Computed values

Q: What does LDA give for InGa$_{6}$P$_{7}$ (Imm2, orthorhombic)?
A: The electron band mass is 0.09 m0.

Q: What does GGA-PBEsol give for TiMo$_{5}$Sb$_{2}$ (P$\bar{4}$m2, tetragonal)?
A: The cell volume per atom is 16.2 Å³ per atom.

Q: What does HISS give for CsKPdI$_{4}$ (Pmmm, orthorhombic)?
A: The cell volume per atom is 47.5 Å³ per atom.

Task: estimate the HSE result for ordered In$_{0.25}$Ga$_{0.75}$P (Pm, monoclinic).
Answer: lowest ω$_{opt}$(Γ) (< 0 if imaginary) 64.00 cm-1

Task: estimate the r²SCAN result for SrZn$_{2}$SnGe (I4mm, tetragonal).
Answer: cell volume per atom 22.5 Å³ per atom

Q: What does GGA-PBEsol give for Rb3AgI2 (Immm) (remark: without LO-TO splitting)?
A: The ω$_{max}$(Γ) is 79 cm-1.

Q: What does LDA give for NbRuRhPt (Pmmm, orthorhombic)?
A: The electronic density of states near the Fermi level (within about 0.2 eV) is 0.563 states/eV per atom and the average Fermi velocity is 5.060 10⁵ m/s.

Q: What does r²SCAN give for BaTiAs2O8 (C2/m)?
A: The cell volume per atom is 14.8 Å³ per atom.